Si(100)-(2×1):H (one H on each dimer atom) with 1.7 H per nm² replaced by Cl, simulation cell with a 1.18 nm² cross-section parallel to the surface by r²SCAN+rVV10 (remark: from a provisional projection) -> mean ICOHP of the intact back bonds to Si before the modification (surface Si bonded to 1 Cl of the added atoms) -5.35 eV, mean ICOHP of the intact back bonds to Si after the modification (surface Si bonded to 1 Cl of the added atoms) -5.32 eV